First-principles data

* Ti5VSn2O2 (Amm2), at 3 GPa: r2SCAN volume per atom 14.4 Å³ per atom
* Cu4NiSi2S7 (C2): HSE06 magnetic moment per atom 0.14 μB per atom
* Mn2Cd5Ga (Pbam, No. 55): r2SCAN volume per atom 18.9 Å³ per atom
* V3Co (Pm-3n, No. 223), -2% uniaxial strain along [001]: HSE06 calculated energy gap 0.00 eV
* Sr3Hg2P4 (C2/m), +1% biaxial strain in the (010) plane: r2SCAN volume per atom 25.2 Å³ per atom
* AuAgCl6 (P312), at 1 GPa: HSE06 relative volume change -4.140 %
* Zn4S2SeTe (P3m1, No. 156), +2% uniaxial strain along [0001]: Stillinger-Weber (force field) elastic strain energy 2.786 meV per atom, axial stress under uniaxial loading (tensile positive) 1.925 GPa
* ordered WS0.75Se1.25 (Pm, No. 6), +0.8% biaxial strain in the (001) plane: HSE06@PBE calculated minimum vertical band gap 1.779 eV